compound  symmetry  system  theory  remark  result
C1 O8 Si3  C2  -  HSE06  doubtful  mh* (harmonic average over directions) 4.330 m₀
Al4 O8 Si1  C2/m  -2.4% (001) biaxial strain  r2SCAN  -  mh* (harmonic average over directions) 4.960 m₀; strain energy per atom 15.10 meV atom⁻¹; direction-averaged in-plane stress σip (positive for tension) -10.15 GPa
IAtCl2  P-1  -  MVS  -  mh* (harmonic average over directions) 0.997 m₀
F2 O9 Pb2 Ti4  C2/m  -  r2SCAN  -  mh* (harmonic average over directions) 2.116 m₀